With rev-vdW-DF2, we obtain for the band of the symmetric Ge-H stretch of GeH3 bonded to Ge (one mode per cell) at the reacting site after the step GeH4(g) → GeH3* + H* (at neighbouring atoms of two dimers in one row (bare Si and bare Ge)) on clean Si(001)-(2×1) surface (2.4 nm² cell) (remark: not checked against measurements; the product may have lower forms) an IR intensity per cell with the field normal to the surface of 28 km/mol.

With r2SCAN+rVV10, we obtain for the band of the torsion of OH bonded to Si (mixed with the motion of the slab's own bonds; skeletal bend at Si bonded to four O; the lower in wavenumber of 2 such; one mode per cell) at the reacting site after the step O-H* + Hf(NEtMe)4 → O-Hf(NEtMe)3* + HNEtMe on SiO<sub>2</sub> (amorphous, surface OH: 4.1 nm⁻²) (1.5 nm² cell) (remark: not checked against measurements; one small patch, and a learned potential made the glass; the product may have lower forms; less sure, as it couples to atoms that were held) an IR intensity per cell with the field normal to the surface of 0.1 km/mol.